First-principles data

harmonic transition-state theory on RPBE//rev-vdW-DF2 gives the dissociation of adsorbed RhF6 into adsorbed RhF5 and F on NH-precovered Rh(111) (6.0 NH per nm²) (in-plane cell area 1.01 nm²) (remark: the layer rearranges into a higher form than its reference, and a lower one may exist; may be too fast, as any rise to the separated fragments isn't counted) a decadic logarithm of the forward rate coefficient in s⁻¹ at 200 °C of 2.0, a decadic logarithm of the forward rate coefficient in s⁻¹ at 300 °C of 3.8 and a decadic logarithm of the forward rate coefficient in s⁻¹ at 400 °C of 5.1.

harmonic transition-state theory on optB88-vdW//rev-vdW-DF2 gives *Al(CH3)2Cl2 → *Al(CH3)2Cl + *Cl on Ni2Al3(10-11) (Al-terminated) (remark: the same calculation in rev-vdW-DF2 missed its lab check on barriers) a decadic logarithm of the forward rate coefficient in s⁻¹ at 200 °C of 10.4, a decadic logarithm of the forward rate coefficient in s⁻¹ at 300 °C of 10.7, a decadic logarithm of the forward rate coefficient in s⁻¹ at 400 °C of 10.9 and a log10 of the reverse rate constant in s⁻¹ at 300 °C, per site at unit coverages of 9.1.